LAK + Boltzmann transport with a constant mean free path run on CaPdAl in Pbcm, after r2SCAN structural relaxation, unit cell with c < a < b (remark: not checked against measurements) finished: three-axis average of the transverse orbital MR at a field-mean free path product of 100 T nm = 1.8 %, three-axis average of the transverse orbital MR at a field-mean free path product of 1000 T nm = 52 %, orbital Δρ∥/ρ0 averaged over three axes at Bℓ = 100 T·nm = 0.55 %, orbital Δρ∥/ρ0 averaged over three axes at Bℓ = 1000 T·nm = 11 %
r²SCAN run on Ir in Fm-3m, compression ∥ [111], all other σij = 0 finished: transverse strain perpendicular to the loading direction and to [1-10] at 0.8% compressive strain = 0.2 %, transverse strain perpendicular to the loading direction and to [1-10] at 2% compressive strain = 0.4 %, transverse strain perpendicular to the loading direction and to [1-10] at 4% compressive strain = 1.0 %, transverse strain perpendicular to the loading direction and to [1-10] at 6% compressive strain = 1.6 %, transverse strain perpendicular to the loading direction and to [1-10] at 8% compressive strain = 2.3 %